MnGa4 (space group Im-3m)
functional: DFT (r2SCAN)
atomic volume: 17.3 Å3/atom

RbMnBiCl6 (space group No. 149)
functional: DFT-PBEsol
G_Hill: 5.69 GPa
E_Hill: 15.13 GPa
stiffness matrix element C11: 31.61 GPa
stiffness matrix element C12: 18.48 GPa
stiffness matrix element C13: 10.81 GPa
stiffness matrix element C33: 12.67 GPa

As2Sb2Te3 (space group R-3m)
functional: hybrid DFT (HSE06)
remark: doubtful: it includes the strain energy of another functional's geometry
heat of formation: 0.00 eV per atom

Hf2TiSiO8 (space group P2/m), at 3 GPa
functional: GLLB-SC
electron effective mass m*: 1.71 m0

Hg2SiSe4 (space group No. 121), cell parameters taken from Hg2SiS4
functional: SG4
G_Hill: 11.82 GPa
E_Hill: 32.95 GPa
stiffness matrix element C11: 72.65 GPa
stiffness matrix element C12: 33.78 GPa
stiffness matrix element C13: 48.69 GPa

Pd8Ga6SnGe (space group R3), +1% biaxial strain in the (0001) plane, other dimensions held
functional: DFT (r2SCAN)
DOS within ~0.4 eV of E_F: 0.208 states/eV per atom
E_strained − E_unstrained: 2.834 meV per atom
direction-averaged in-plane stress σ_ip (positive for tension): 2.884 GPa

MnIr3 (space group Cmcm)
functional: DFT-PBEsol
DOS within ~0.4 eV of E_F: 0.955 states/eV per atom
largest on-site spin moment: 2.002 μB

Ga2BPAs2 (space group No. 44), +2% (001) biaxial strain
functional: TASK
electron effective mass m*: 0.29 m0

Mn5Ni6Si (space group No. 71)
functional: DFT-PBEsol
atomic volume: 11.5 Å3/atom

GeH3Cl (space group No. 36)
functional: r2SCAN+D3(BJ)
calculated direct band gap: 5.318 eV

VW3NiSi7 (space group No. 25)
functional: PET-OMat-S (machine-learned potential)
lowest optical phonon frequency at Γ (imaginary shown as negative): -92.23 cm^-1

Ca2V3O8 (space group No. 12), -1.5% (001) biaxial strain
functional: HISS
largest on-site spin moment: 0.852 μB